Computed values

With PET-MAD-S 1.6 (machine-learned potential), we obtain for Se replacing P in Sc₆P₂S₃O (P-1) (1 out of 6) a substitution energy of 0.05 eV.